Computed values

r²SCAN+rVV10 predicts that an inhibitor layer of aniline (bound by aniline → C6H6N* + ½ H2) on pristine Ru(10-10) (0.92 nm² cell, 1.1 molecules per nm²) (remark: this form may be reached only by further steps) has a fraction of the surface covered by the molecules' van der Waals spheres of 0.41, a diameter of the widest opening of 4.5 Å and a mean height of the molecules' top atoms above the surface of 2.7 Å.
r²SCAN+rVV10 gives an inhibitor layer of butanethiol (bound by BuSH → C4H9S* + ½ H2) on bare Cu(100) (1.01 nm² cell, 1.0 molecules per nm²) a fraction of the surface covered by the molecules' van der Waals spheres of 0.30, a diameter of the widest opening of 7.4 Å and a mean height of the molecules' top atoms above the surface of 4.6 Å.
r²SCAN+rVV10 predicts that an inhibitor layer of (dimethylamino)trimethylsilane (bound by SiMe3(NMe2) + H* → SiC3H9* + C2H7N) on hydroxylated m-HfO$_{2}$(-111) (2.3 terminal OH/nm², 2.3 bridging OH/nm²) (1.31 nm² cell, 0.8 molecules per nm²) has a fraction of the surface covered by the molecules' van der Waals spheres of 0.24, a diameter of the widest opening of 7.3 Å and a mean height of the molecules' top atoms above the surface of 3.9 Å.
r²SCAN+rVV10 gives an inhibitor layer of trimethoxy(propyl)silane (bound by Si(nPr)(OMe)3 + H* → SiC5H13O2* + CH4O) on wurtzite CoO(0001) with 5.7 bridging OH per nm² (a model of cobalt's native oxide) (1.40 nm² cell, 0.7 molecules per nm²) a fraction of the surface covered by the molecules' van der Waals spheres of 0.35, a diameter of the widest opening of 7.2 Å and a mean height of the molecules' top atoms above the surface of 3.5 Å.
r²SCAN+rVV10 gives an inhibitor layer of butanethiol (bound by BuSH → C4H9S* + ½ H2) on pristine Rh(111) (0.99 nm² cell, 1.0 molecules per nm²) a fraction of the surface covered by the molecules' van der Waals spheres of 0.30, a diameter of the widest opening of 6.4 Å and a mean height of the molecules' top atoms above the surface of 5.1 Å.
r²SCAN+rVV10 predicts that an inhibitor layer of aniline (bound by aniline → C6H6N* + ½ H2) on bare c-TaN(100) (distorted) (1.54 nm² cell, 0.6 molecules per nm²) (remark: its electronic state is in doubt) has a fraction of the surface covered by the molecules' van der Waals spheres of 0.17, a diameter of the widest opening of 10.7 Å and a mean height of the molecules' top atoms above the surface of 5.5 Å.